[HSE] NbWTa2C2 in Pm, No. 6: computed VBM–CBM gap = 0.00 eV